First-principles data

Task: estimate the transition-state theory on optB88-vdW//r2SCAN+rVV10 result for the reaction N-H* + HfCp(NMe2)3 → N-Hf(C5H5)(NMe2)2* + HNMe2 (HfCp(NMe2)3 = (cyclopentadienyl)tris(dimethylamido)hafnium) at a full inhibitor layer of benzenethiol (bound by PhSH + NH2* → C6H5S* + NH3; 3.4 per nm²), less one molecule per cell, on a-Si3N4 with 4.3 NH2/nm² and 4.3 NH/nm² (A = 1.16 nm², P = 10 Pa) (remark: not checked against measurements; its edge-sharing tetrahedra may be unusually reactive; one patch of a glass that a learned potential made; the slab has a lower form; with estimated vibrations).
Answer: log10(r_net / s⁻¹) per site at 150 °C, competing reactions neglected -14.2, log10(r_net / s⁻¹) per site at 250 °C, competing reactions neglected -12.6 and log10(r_net / s⁻¹) per site at 350 °C, competing reactions neglected -11.4

Task: estimate the r2SCAN result for the B–vacancy complex (B_{Si}–V_{O}) in α-quartz silica (lowest formation energy configuration for each q) (remark: the pair may not be bound; not checked against measurements).
Answer: lowest principal value of the force dipole tensor at defect charge q = -1, Fermi level at the top of the valence band (positive when it dilates the crystal) -13.2 eV, P2 (principal elastic dipole components ordered P1 ≤ P2 ≤ P3, positive = expansive), q = -1, EF = E_VBM -2.7 eV and largest principal elastic dipole component, q = -1, Fermi level referenced to and set at the VBM (positive sign for lattice dilation) 0.3 eV

Task: estimate the rev-vdW-DF2 result for CH3CH(CH3)NC(CH2)NCH(CH3)CH3* → CH3CH(CH3)NCCH2* + CH3CH(CH3)N* on Si-terminated CoSi2(111) (remark: not checked against measurements).
Answer: ΔrE for separately adsorbed species -0.08 eV

Q: What does harmonic transition-state theory on r2SCAN+rVV10//rev-vdW-DF2 give for CH3NCCH2* → CH3N* + CH2C* on Al/Ni-terminated NiAl(110) (remark: the same calculation in rev-vdW-DF2 missed its lab check on barriers)?
A: The log10(kf/s⁻¹) at 200 °C is 1.0, the log10(kf/s⁻¹) at 300 °C is 3.1, the log10(kf/s⁻¹) at 400 °C is 4.6, the common logarithm of the rate constant of the back reaction in s⁻¹ per site, at 300 °C and unit coverages is 1.7 and the common logarithm of the reaction probability per molecule striking the surface from the gas at 300 °C is 0.0.